Calculated properties

2H-S$_{2}$Sn was studied in GW (G₀W₀@PBE), where its computed E$_{g}$^dir equals 2.785 eV. Measurements on it find a smallest direct gap of 2.88 eV (CdI2 type (C6), direct transition, optical absorption).

Within r2SCAN meta-GGA, O$_{6}$Pb$_{2}$SnZr in Pm, monoclinic is found to have a formation energy of -2.2 eV/atom.

Within DFT (PBEsol), Hg2InAlCl4 in Cm is found to have a Debye characteristic temperature from elastic data of 92.12 K.

Ga$_{3}$Nb$_{4}$ in P6/mmm, hexagonal (under uniaxial strain of +1% in the [1$\bar{1}$00] direction) was studied in SG4, where its DOS near E$_{F}$ (about ±0.2 eV) equals 0.841 states/eV per atom, its strain energy equals 0.911 meV per atom and its σ (uniaxial, tension positive) equals 1.952 GPa.

Nb4Mo3Ni2 in P-3m1 was studied in HSE06 hybrid DFT, where its atomic volume equals 16 Å3/atom.

Within HSE06 hybrid DFT, Au$_{2}$F$_{8}$Mg in I422, tetragonal (remark: doubtful: two programs disagree under PBEsol) is found to have a ⟨d$_{NN}$⟩ of 1.960 Å and a ⟨d⟩ from the Au site to its 4 NNs of 1.936 Å.

A nanosheet of Br$_{2}$Cd was studied in r2SCAN meta-GGA, where its ionization potential (IP) equals 7.6 eV.

Within r2SCAN meta-GGA, AlO$_{3}$Sb in R3m, rhombohedral is found to have a Voigt–Reuss–Hill shear modulus of 55.30 GPa, a VRH Young's modulus of 143.5 GPa, a Poisson's ratio (Hill) of 0.298, a polycrystalline longitudinal sound velocity of 5.772 km s⁻¹, an isotropic aggregate V$_{S}$ of 3.098 km s⁻¹ and a Debye characteristic temperature from elastic data of 458.4 K.